Calculated properties

| formula | system | theory | remark | lowest eigenvalue of the elastic dipole tensor in charge state -1, with the Fermi level at the VBM (positive for lattice expansion) [eV] | P2 (principal elastic dipole components ordered P1 ≤ P2 ≤ P3, positive = expansive), q = -1, EF = E_VBM [eV] | largest principal value of the elastic dipole tensor in charge state -1 with the Fermi level at the VBM (positive for lattice expansion) [eV] |
|---|---|---|---|---|---|---|
| AlN | gold in an interstitial position, minimum-energy geometry along the jump path | PBEsol | a rival form or path lies close; not checked against measurements | 24.7 | 28.7 | 35.4 |